First-principles data

DFT-r2SCAN gives orthorhombic Ni2PdGa3 (Cmmm, No. 65) a volume of 15.0 Å³/atom.
DFT-r2SCAN predicts that YPd5Cd2 (I4/mmm) has an energy of formation of -0.64 eV/atom.
r2SCAN+rVV10 predicts that monoclinic K2(SH)(SeH) (Pm, No. 6) has a hole self-trapping energy of 0.51 eV and a depth of the self-trapped hole's level of 2.05 eV.
DFT-r2SCAN gives hexagonal Sc3Hf2Si3 (P63/mcm, No. 193) a net moment of 0.00 μB/atom.
DFT-HSE06 gives orthorhombic RbPbBiTeO6 (Pmn21, No. 31) a theoretical band gap of 2.73 eV.
band alignment in G0W0 (on r2SCAN's bands) gives a (110) slab of cubic magnesium polonide (F-43m, No. 216) an ionisation energy by G0W0 of 6.60 eV and an electron affinity by G0W0 at the most stable face of 4.05 eV.
r2SCAN+U predicts that the (110) surface of K2FeAlO4 (C2221) has an ionization energy of 4.13 eV.
DFT-r2SCAN gives a (20-1) slab of monoclinic Na2Li2Sr2CaSi2N6 (Cm, No. 8) (remark: may be polar) a surface energy of 0.73 J/m2.
DFT-r2SCAN predicts that TaMoGeB2 (Pmmn) has a bulk modulus of 232 GPa.
r2SCAN+U gives triclinic Mg13Mn17O48 (P-1, No. 2) an energy of formation of -2.24 eV/atom.
DFT-r2SCAN predicts that Cs2Li2WAs2Se2 (P2/c) has an energy of formation of -0.87 eV/atom.
DFT-HSE06 gives monoclinic HfGe(PO4)2 (C2, No. 5) an energy of formation of -2.52 eV/atom.
DFT-r2SCAN predicts that monoclinic silicon diselenide (P21/c, No. 14) has a shear modulus of 8 GPa and a Young's modulus of 18 GPa.
DFT-r2SCAN gives Ru2ZrSi (Fm-3m) an energy of formation of -0.79 eV/atom.
r2SCAN+rVV10 predicts that trigonal Ge3I4Br2 (P-3m1, No. 164) has a net moment of 0.00 μB/atom.
r2SCAN+rVV10 predicts that orthorhombic ordered Ga0.2Al0.8As (Cmc21, No. 36) has a density of 4.04 g/cm³, an energy above competing phases of 6 meV/atom and a cohesive energy of 3.90 eV/atom.